DFT results

1. Al2Au (Fm-3m), Ta diffusion via vacancies, substitutional on the Al site, paired with V_Al: r²SCAN (remark: not checked against measurements) solute–vacancy binding energy (positive = attractive) 0.33 eV
2. Ta2C (P-3m1), Bi diffusion via vacancies, substitutional on the Ta site, paired with V_Ta: PBEsol on r2SCAN geometries (remark: not checked against measurements) solute–vacancy binding energy (positive = attractive) 2.53 eV
3. TiN (Fm-3m), Y diffusion via vacancies, substitutional on the Ti site, paired with V_Ti: RPBE on r2SCAN geometries (remark: not checked against measurements) solute–vacancy binding energy (positive = attractive) 0.06 eV
4. Ti2CN (I41/amd), Nb diffusion via vacancies, ordered compound, not a random alloy, X_Ti–V_Ti pair (X = migrating atom): PBEsol on r2SCAN geometries (remark: not checked against measurements) solute–vacancy binding energy (positive = attractive) 0.22 eV
5. ZrN (Fm-3m), Bi diffusion via vacancies, substitutional on the Zr site, paired with V_Zr: RPBE on r2SCAN geometries (remark: not checked against measurements) solute–vacancy binding energy (positive = attractive) 0.30 eV
6. CoSi2 (Fm-3m), Hf diffusion via vacancies, from substitutional Hf on the Co sublattice plus an Co vacancy, the most stable pair having Hf on an Si site: PBEsol on r2SCAN geometries (remark: not checked against measurements; a structure wasn't relaxed in its final electronic state; the host rearranges differently round the pair and the lone vacancy) solute–vacancy binding energy (positive = attractive) 1.21 eV
7. Al2Pt (Fm-3m), Y diffusion via vacancies, substitutional on the Al site, paired with V_Al: RPBE on r2SCAN geometries (remark: not checked against measurements; may not be converged with the cell's size) solute–vacancy binding energy (positive = attractive) 0.62 eV
8. NbB2 (P6/mmm), Cr diffusion via vacancies, substitutional on the Nb site, paired with V_Nb: PBEsol on r2SCAN geometries (remark: not checked against measurements) solute–vacancy binding energy (positive = attractive) -0.01 eV
9. MoC (P-6m2), Ni diffusion via vacancies, substitutional on the Mo site, paired with V_Mo: RPBE on r2SCAN geometries (remark: not checked against measurements) solute–vacancy binding energy (positive = attractive) 0.42 eV
10. NbC (Fm-3m), Sn migration by the vacancy mechanism, on Nb's site, paired with a vacancy of Nb: optB86b-vdW on r2SCAN geometries (remark: not checked against measurements) solute–vacancy binding energy (positive = attractive) 0.01 eV
11. Ni3Si (Pm-3m), vanadium diffusion via vacancies, substitutional on the Ni site, paired with V_Ni: r²SCAN (remark: not checked against measurements) solute–vacancy binding energy (positive = attractive) 0.06 eV
12. TaB2 (P6/mmm), Ni diffusion via vacancies, substitutional on the Ta site, paired with V_Ta: RPBE on r2SCAN geometries (remark: not checked against measurements) solute–vacancy binding energy (positive = attractive) -0.01 eV